Computed values

At the DFT-r2SCAN level, an O atom (bonded to 1 In, 1 Ga and 1 Zn; to 1 In, 1 Ga and 2 Zn without the defect; 2.73 Å from the defect) at an O vacancy (charge +2; the missing O was bonded to 2 In and 1 Ga; nearest metals In at 2.4 Å, In at 2.5 Å, Ga at 2.9 Å, Ga at 3.0 Å and Zn at 3.1 Å) in underdense amorphous InGaZnO₄ of density 5.53 g/cm³ (remark: not checked against measurements; a learned potential made the glass; without the cell's charged background, about 0.2 eV higher per unit of positive charge; with the core hole its sign may differ) shows an initial-state O 1s binding-energy shift (relative to its element's mean in the defect-free film) of 0.15 eV and an initial-state O 1s binding-energy shift (relative to the same atom without the defect) of 0.00 eV.